crystal	system	functional	remark	Gibbs free energy barrier at 25 °C (largest rise from the reactants or any preceding minimum) [kJ mol⁻¹]	per-bond log10 TST rate (rate in s⁻¹) for 1 M etchant at T = 25 °C	log_10 of the per-bond second-order Eyring rate constant (M⁻¹ s⁻¹) at 25 °C in the dilute limit
the aqueous oxidation of the Si-Si bond of SiH(OH)-Si on an edge of a ten-atom cage cut from silicon and capped with H, as on a (100) face (a cluster model of silicon) by H2O2	3 further explicit waters, etchant at 1 mol/L, multistep oxidation	ωB97M-V/SMD//B3LYP-D4	this method missed its lab check	84.6	-2.0	-2.0
aqueous F⁻ attack on cluster-modeled low-k organosilicate (Si(CH3)(OH)2-OH) with Si-O bond rupture	associative pathway, 3 additional explicit waters, etchant concentration 1 mol/L	ωB97M-V/SMD//B3LYP-D4	this method missed its lab check	84.0	-1.9	-1.9